Calculated properties

| Formula | Space group | Theory | Remark | Energy of mixing from InTe and AlTe in the I4/mcm structure [meV/atom] |
|---|---|---|---|---|
| ordered Al0.5In0.5Te | I222 | LAK | doubtful: it includes the strain energy of another functional's geometry | 12.99 |